Compound & System & Functional & Remark & Result \\
\hline
Pca2₁ ZrO$_{2}$ with 18.8% Bi on cation sites, compensated by vacancies on 4.69% of O sites & cell relaxed to zero stress, single Zr$_{26}$Bi$_{6}$O$_{61}$ SQS, all units switched together through Pbcm, oxygen penetrating the cation planes & HSE06 on r2SCAN+rVV10 geometries & a more distorted form of the stress-free polar phase is lower & calculated VBM–CBM gap (at the transition state) 3.61 eV \\
amorphous Ta$_{2}$O$_{5}$ with 4.7×10¹⁴ OH/cm² & reaction O-[C5H13O2Si]* + Hf(NMe2)4 → O-Hf(NMe2)3* + [C5H13O2Si]NMe2 (Hf(NMe2)4 = tetrakis(dimethylamido)hafnium) at a full inhibitor layer of trimethoxy(propyl)silane (bound by Si(nPr)(OMe)3 + H* → SiC5H13O2* + CH4O; 1.6 per nm²), supercell area of 1.27 nm² & optB88-vdW//r2SCAN+rVV10 & not checked against measurements; one patch of a glass that a learned potential made; other bonds change too; the separated products may be too high; the slab has a lower form & reaction energy including product desorption, relative to the separated reactants 0.02 eV \\